We ran r2SCAN+rVV10 with HSE06 band edges on N on S's site in Bi2Se2S (Pnma) (in the growth that favours it most) and found that its E_form (EF at midgap) is 2.82 eV.
We ran HSE06 on Mn on Li's site in LiCuO (I4/mmm) and found that its (1+/0) charge transition level above the VBM is 1.83 eV and its (1+/0) charge transition level below the CBM is 0.46 eV.
When Li_Mg in stannite copper magnesium tin sulfide is calculated with r2SCAN with HSE06 band edges, the (0/1−) charge transition level above the VBM is 0.11 eV and the (0/1−) charge transition level below the CBM is 1.37 eV.
When a random substitutional alloy of Fe3.75V1.25SiB2 (I4/mcm, no. 140) is calculated with r2SCAN, the ΔE_mix is 37.0 meV per atom, the interaction parameter Ω is 0.316 eV per shared site, the net magnetic spin moment μ_spin is 1.07 μB per atom, the mass density is 6.57 g/cm³ and the excess volume relative to Vegard's law is 0.3 %.
When V_Se in ordered Sb2Se0.75S2.25 (P-1, no. 2) (crystallographic site 2i, (x, y, z) = (0.27, 0.3, 0.29)) is calculated with r2SCAN+rVV10 with HSE06 band edges (remark: further charges may be stable), the (2+/0) charge transition level above the VBM is 0.98 eV and the (2+/0) charge transition level below the CBM is 0.70 eV.
When Cu3AsSe4 (I-42m) is calculated with r2SCAN, the enthalpy of formation is -0.19 eV/atom. Experiment gives Cu3AsSe4 (I-42m) a formation enthalpy of -157.2 kJ/mol (298 K, EMF).
We ran r2SCAN on the (1 1 1) Au2ZrAl surface (Fm-3m, no. 225) (Al termination above Au and, on the other side, Au termination above Zr) and found that its average surface energy is 1.25 J/m² and its average tensile surface stress (τ11 + τ22)/2 is 2.7 N/m.
When P2TeS8 (C2/m, no. 12) is calculated with r2SCAN+rVV10, the computed bandgap is 1.04 eV.